r2SCAN meta-GGA run on Ni2WTi3 [P4/mmm], (101) slab, 11.7 Å thick finished: work function = 4.11 eV
r2SCAN-L run on AgTi, (101)-oriented film, t ≈ 14 Å, outermost Ag atoms replaced with Au finished: work function = 4.29 eV
HSE06 hybrid DFT run on Zn2CuRh3, (010)-oriented film, approx. thickness: 13 Å, orientation: {110} (parent cubic basis), substitution: Ni for outermost Cu (remark: doubtful) finished: work function = 4.61 eV
r2SCAN meta-GGA run on Al2Pt3Nb [P4/mmm], (101) slab, 5.5 Å thick finished: work function = 4.54 eV
r2SCAN meta-GGA run on Nb2S [C2/m], (100) surface, 13.6 Å film finished: work function = 3.96 eV
r2SCAN meta-GGA run on BaMnPF [P4/nmm], (100) surface, 3.9 Å film (remark: doubtful) finished: work function = 2.77 eV
r2SCAN meta-GGA run on TiPd2 [I4/mmm], (001) surface, 12.9 Å film finished: work function = 4.61 eV
r2SCAN meta-GGA run on In2Ti4C [I41/amd], (001) slab, 12.7 Å thick finished: work function = 4.07 eV
r2SCAN+SOC run on SnPd2Ti2 [R-3m], (0001) slab, 4.7 Å thick finished: work function = 4.26 eV
DFT (PBEsol) run on triclinic WCuO4, (100) slab, 9.3 Å thick (remark: not the ground state; doubtful) finished: work function = 5.38 eV
r2SCAN+rVV10 run on CoZrGe [Pnma], (010) slab, 9.7 Å thick finished: work function = 4.37 eV
r2SCAN meta-GGA run on V6Au [R-3], (10-10) surface, 12.9 Å film finished: work function = 4.30 eV
r2SCAN+D3(BJ)+SOC run on CuSrGe [P-6m2], (11-20) slab, 8.3 Å thick finished: work function = 3.37 eV
HSE06 hybrid DFT run on InPd3Hf2 [P-3m1], (10-10) slab, 8.0 Å thick finished: work function = 4.05 eV
HSE06 hybrid DFT run on InPtMg, (100)-oriented film, t ≈ 14 Å, outermost In atoms replaced with Al finished: work function = 3.78 eV
DFT-LDA run on AlZnCuNi [P4mm], (110) slab, 4.1 Å thick finished: work function = 4.74 eV